DFT results

a free-standing (100) film of 6 cation layers cut from polar orthorhombic (Pca21) Hf0.5Zr0.5O2, polar axis c, Hf and Zr in alternate planes, 1×2 cell, bare, doped with 2 In for Hf and 1 O vacancy per 51 Å² cell, dopants in the outermost cation layer at the face with the lower vacuum level before doping by PBEsol on r2SCAN+rVV10 geometries (remark: not checked against measurements; the doped film is only metastable) → dopant solution energy per In atom, bixbyite In2O3 consumed and monoclinic HfO2 released 0.110 eV per In, doping-induced change in the vacuum-level step (face with the higher undoped vacuum level minus face with the lower) 0.14 eV